{"compound": "Sc3InAl2N6", "space_group": "C2", "system": "neutral Al vacancy (site 2 of 2), 36-atom cell", "method": "r2SCAN meta-GGA", "average outward displacement of the defect's nearest neighbors [Å]": 0.169, "largest host-atom relaxation distance [Å]": 0.192}
{"compound": "HfTi2NbSi8", "space_group": "Pm", "system": "neutral missing Si atom (VSi) (site 7 of 8), cell size N_atoms = 24", "method": "r2SCAN meta-GGA", "average outward displacement of the defect's nearest neighbors [Å]": -0.010, "largest host-atom relaxation distance [Å]": 0.106}
{"compound": "PtSi4", "space_group": "P4/nbm", "system": "neutral missing Pt atom (VPt), cell size N_atoms = 40", "method": "DFT (PBE)", "average outward displacement of the defect's nearest neighbors [Å]": -0.244, "largest host-atom relaxation distance [Å]": 0.247}
{"compound": "TaSiC2", "space_group": "R3m", "system": "neutral C-on-Si antisite defect (CSi), cell size N_atoms = 28", "method": "r2SCAN meta-GGA", "average outward displacement of the defect's nearest neighbors [Å]": -0.246, "largest host-atom relaxation distance [Å]": 0.355}
{"compound": "TiW", "space_group": "Pm-3m", "system": "neutral missing Ti atom (VTi), cell size N_atoms = 32", "method": "r2SCAN meta-GGA", "average outward displacement of the defect's nearest neighbors [Å]": -0.299, "largest host-atom relaxation distance [Å]": 0.299}
{"compound": "TaWSe4", "space_group": "P-6m2", "system": "neutral W-on-Se antisite defect (WSe) (next to 3 W), cell size N_atoms = 24", "method": "rev-vdW-DF2", "average outward displacement of the defect's nearest neighbors [Å]": -0.182, "largest host-atom relaxation distance [Å]": 0.198}
{"compound": "ordered Pd2Ge0.5Si0.5", "space_group": "P-6", "system": "neutral missing Si atom (VSi) (site 1 of 2), cell size N_atoms = 36", "method": "DFT (PBEsol)", "average outward displacement of the defect's nearest neighbors [Å]": 0.034, "largest host-atom relaxation distance [Å]": 0.179}
{"compound": "trinickel tetrasulfide", "space_group": "I41/amd", "system": "neutral S-on-Ni antisite defect (SNi) (4-fold site), cell size N_atoms = 28", "method": "DFT (PBEsol)", "average outward displacement of the defect's nearest neighbors [Å]": 0.181, "largest host-atom relaxation distance [Å]": 0.285}
{"compound": "Sc2Pt3Si2", "space_group": "Pbam", "system": "neutral Pt-on-Si antisite defect (PtSi), cell size N_atoms = 28", "method": "DFT (PBE)", "average outward displacement of the defect's nearest neighbors [Å]": 0.043, "largest host-atom relaxation distance [Å]": 0.396}
{"compound": "WMoS2Se2", "space_group": "P3m1", "system": "neutral Se-on-Mo antisite, under -1.5% of biaxial strain in the (0001) plane, 24-atom cell", "method": "rVV10", "average outward displacement of the defect's nearest neighbors [Å]": 0.167, "largest host-atom relaxation distance [Å]": 0.241}
{"compound": "ordered GaP0.25As0.25Sb0.5", "space_group": "P3m1", "system": "neutral As-on-Sb antisite defect (AsSb) (site 2 of 2), cell size N_atoms = 32", "method": "DFT (PBEsol)", "average outward displacement of the defect's nearest neighbors [Å]": -0.122, "largest host-atom relaxation distance [Å]": 0.190}
{"compound": "Cu2TlTe2", "space_group": "I4/mmm", "system": "neutral Cu-on-Tl antisite defect (CuTl), cell size N_atoms = 25", "method": "DFT (PBEsol)", "average outward displacement of the defect's nearest neighbors [Å]": 0.014, "largest host-atom relaxation distance [Å]": 0.506}
{"compound": "ordered Sn0.5GeSi1.5N4", "space_group": "Pm", "system": "neutral missing N atom (VN) (site 8 of 8), cell size N_atoms = 28", "method": "DFT (PBEsol)", "average outward displacement of the defect's nearest neighbors [Å]": -0.109, "largest host-atom relaxation distance [Å]": 0.400}
{"compound": "ordered Si0.5Ge0.4Sn0.1", "space_group": "Imm2", "system": "neutral missing Ge atom (VGe) (next to 2 Ge and 2 Si), cell size N_atoms = 50", "method": "r2SCAN meta-GGA", "average outward displacement of the defect's nearest neighbors [Å]": -0.286, "largest host-atom relaxation distance [Å]": 0.413}
{"compound": "ordered Ta0.5Nb0.5C", "space_group": "P-6m2", "system": "neutral missing Nb atom (VNb), cell size N_atoms = 32", "method": "DFT (PBEsol)", "average outward displacement of the defect's nearest neighbors [Å]": 0.035, "largest host-atom relaxation distance [Å]": 0.100}
{"compound": "Cd6S3SeTe2", "space_group": "P3m1", "system": "neutral missing Te atom (VTe) (site 1 of 2), cell size N_atoms = 36", "method": "DFT-LDA", "average outward displacement of the defect's nearest neighbors [Å]": -0.431, "largest host-atom relaxation distance [Å]": 0.715}
{"compound": "CoNiSi4", "space_group": "R-3m", "system": "neutral Co-on-Si antisite defect (CoSi) (next to 4 Ni), cell size N_atoms = 48", "method": "DFT (PBE)", "average outward displacement of the defect's nearest neighbors [Å]": 0.085, "largest host-atom relaxation distance [Å]": 0.126}
{"compound": "CoNi", "space_group": "R-3m", "system": "neutral missing Co atom (VCo), cell size N_atoms = 32", "method": "r2SCAN meta-GGA", "average outward displacement of the defect's nearest neighbors [Å]": -0.032, "largest host-atom relaxation distance [Å]": 0.036}
{"compound": "4H-silicon carbide", "system": "neutral missing C atom (VC) (site 1 of 2), cell size N_atoms = 32", "method": "DFT (PBEsol)", "average outward displacement of the defect's nearest neighbors [Å]": 0.026, "largest host-atom relaxation distance [Å]": 0.050}
{"compound": "cubic perovskite SrTaO3", "system": "neutral missing Ta atom (VTa), cell size N_atoms = 40", "method": "r2SCAN meta-GGA", "average outward displacement of the defect's nearest neighbors [Å]": 0.109, "largest host-atom relaxation distance [Å]": 0.284}
{"compound": "barium titanate", "space_group": "Pm", "system": "neutral missing Ti atom (VTi), cell size N_atoms = 30", "method": "DFT (PBE)", "average outward displacement of the defect's nearest neighbors [Å]": 0.217, "largest host-atom relaxation distance [Å]": 0.403}
{"compound": "ordered Hf0.5Zr0.5N", "space_group": "P4/mmm", "system": "neutral Zr-on-Hf antisite defect (ZrHf), cell size N_atoms = 32", "method": "DFT (PBEsol)", "average outward displacement of the defect's nearest neighbors [Å]": 0.035, "largest host-atom relaxation distance [Å]": 0.036}
{"compound": "ZrSiC2", "space_group": "Pmc21", "system": "neutral C-on-Si antisite defect (CSi), cell size N_atoms = 32", "method": "DFT (PBE)", "average outward displacement of the defect's nearest neighbors [Å]": 0.247, "largest host-atom relaxation distance [Å]": 0.618}
{"compound": "Ti4Nb3Al9", "space_group": "P4/mmm", "system": "neutral Nb vacancy (site 1 of 2), 32-atom cell", "method": "r2SCAN meta-GGA", "average outward displacement of the defect's nearest neighbors [Å]": -0.018, "largest host-atom relaxation distance [Å]": 0.053}